Simulation summary

Sc2PAs (R-3m)
functional: PBEsol
electronic DOS in a window of about ±0.2 eV centered on the Fermi energy: 0.142 states/eV per atom

tetragonal TaNi9Zn2 intermetallic (P4/mmm), substitutional magnesium impurity at the zinc site, 1 out of 8
functional: SOGGA
electronic DOS in a window of about ±0.4 eV centered on the Fermi energy: 0.979 states/eV per atom
near-EF spin polarization: -27.75 %
total spin magnetic moment of the cell: 6.995 μ_B
max. atomic spin moment ms: 0.400 μ_B

tetragonal ScTiP (scandium titanium phosphide) (P4/nmm), (001) facet, slab thickness = 14.1 Å
functional: HSEsol
remark: doubtful: it includes the strain energy of another functional's geometry
surface energy per unit area: 1.34 J/m2

Sc4Se3S (Cmmm)
functional: SG4
electronic DOS in a window of about ±0.4 eV centered on the Fermi energy: 0.518 states/eV per atom

Mg3BN3 (P4/mmm), neutral Mg vacancy (4-fold site), 56-atom cell
functional: r²SCAN
mean radial shift ⟨Δr⟩ of the defect's first neighbours (negative if inward): 0.090 Å
maximum atomic displacement in the host lattice: 0.130 Å

HfSnSe4 (P21/m)
functional: HSE06+D3
mean atomic volume: 26.3 Å³/atom

monoclinic MnCu2Zn6 intermetallic (C2/m), (010) facet, slab thickness = 5.7 Å
functional: vdW-DF-cx
remark: not the ground state; doubtful: it includes the strain energy of another functional's geometry
surface energy per unit area: 1.88 J/m2

monoclinic Y2GeO5 (C2/c), substitutional arsenic impurity at the germanium site, 1 out of 4
functional: PBEsol
total spin magnetic moment of the cell: 1 μ_B
max. atomic spin moment ms: 0.220 μ_B

orthorhombic In2SnO5 (indium tin oxide) (Cmcm), (001) facet, slab thickness = 5.2 Å
functional: HSE06
electron affinity: 4.13 eV

IrCo6Pt (P-6m2), neutral N interstitial, 24-atom cell
functional: HSE06
remark: doubtful: the cells may be in different spin or electronic states, so their differences needn't come from the stated change
total spin magnetic moment of the cell: 40.55 μ_B

trigonal Mo2C (molybdenum carbide) (P-31m), substitutional lead impurity at the molybdenum site, 1 out of 18
functional: optB86b-vdW
remark: doubtful: it includes the strain energy of another functional's geometry
substitution energy: 4.21 eV

monoclinic NaSbS2 (001) surface, slab thickness = 8.5 Å
functional: PBEsol
surface energy per unit area: 0.26 J/m2